Computed values

| crystal | space group | functional | result |
|---|---|---|---|
| GaMnMoC | P-6m2 | DFT (r2SCAN) | shortest Mn–C distance 2.00 Å; shortest Mo–C distance 2.11 Å; shortest Mn–Ga distance 2.66 Å; shortest Mo–Ga distance 2.76 Å |
| TlNaGeCl$_{4}$ | P2$_{1}$/m | r2SCAN+rVV10 | shortest Ge–Cl distance 2.32 Å; shortest Na–Cl distance 2.71 Å; shortest Tl–Cl distance 2.79 Å |
| Pt$_{8}$Rh$_{2}$Co | C2/m | DFT (r2SCAN) | NN Pt–Pt separation 2.70 Å; shortest Co–Pt distance 2.71 Å; shortest Rh–Pt distance 2.73 Å |
| Al$_{20}$Ti$_{2}$La | Fd-3m | DFT (r2SCAN) | shortest Ti–Al distance 2.60 Å; NN Al–Al separation 2.73 Å; shortest La–Al distance 3.17 Å |